Simulation summary

Crystal; Space group; System; Method; Electron work function [eV]
Sc5Se2; C2/c; (11-1) surface; DFT (r2SCAN); 3.13